When Ca2 In1 Pd2 [#15] is calculated with r2SCAN, the mass per unit volume is 5.89 g cm⁻³, the E_hull (compound itself excluded from the hull) is -35 meV/atom and the electronic density of states at the Fermi level N(EF) is 0.28 per eV per atom.
We ran rev-vdW-DF2 on Ca1 Mg2 Sb2 [#164] and found that its total magnetic moment per atom is 0.0 μ_B/atom.
When B1 Dy3 O9 W1 [#173] is calculated with HSE06 (remark: 4f levels left out), the theoretical smallest direct gap is 4.95 eV.
When Rh1 Sn2 [#64] is calculated with r2SCAN, the total magnetic moment per atom is 0.0 μ_B/atom.